[r2SCAN meta-GGA] VCr2Mn [F-43m], (110) surface, 8.0 Å film (remark: doubtful: the run may have ended in a false, metastable or unconverged electronic or spin state): net magnetic moment μ = 1.11 μB per atom
[r2SCAN meta-GGA] ZrCoNiSn [F-43m], (1 1 0) face, 6.6-Å-thick slab: mean NN distance = 2.590 Å, slab thickness d between the centres of the outermost atoms = 4.571 Å, shortest interatomic distance = 2.514 Å
[r2SCAN meta-GGA] YZr4N4 [I4/m], (0 0 1) face, 4.5-Å-thick slab: mean density of states in a window of roughly ±0.2 eV centred on EF = 0.405 states/eV per atom
[r²SCAN+SOC] Ag3SiTe4 [Pmn21]: mean density of states in a window of roughly ±0.4 eV centred on EF = 0.480 states/eV per atom
[r2SCAN meta-GGA] BaCa2Au2 [Cmc21], neutral missing Au atom (V_Au) (7-fold site), 30-atom supercell, elemental reference states: E_f = 1.68 eV
[SevenNet-0 (machine-learned potential)] Zr3TaN2 [Cmcm]: atomic volume = 15.6 Å³/atom
[DFT (PBEsol)] Ti2CrCN2 [I4mm] (remark: not the ground state): incompressibility = 278 GPa
[HSEsol] EuVO4, slab model of the (001) surface, slab thickness of about 11 Å: CBM depth below vacuum = 5.55 eV
[r2SCAN meta-GGA] Fe8Pt [I4/mmm], (1 0 0) face, 12.8-Å-thick slab (remark: doubtful: it includes the strain energy of another functional's geometry): surface energy γ = 2.43 J/m²
[SevenNet-l3i5+D3(BJ) (machine-learned potential)] LaScO3 [P21/m], (0 0 1) face, 12.8-Å-thick slab: surface energy γ = 0.79 J/m²
[SG4] ferroelectric LiNbO3, H on the Li site (H_Li), substitution level 1/14: substitution energy E_sub = 2.19 eV
[rVV10] NiRe2O8 [P-3m1], two-dimensional (2D) nanosheet, layer count 2 (remark: doubtful): CBM effective mass = 4.32 mₑ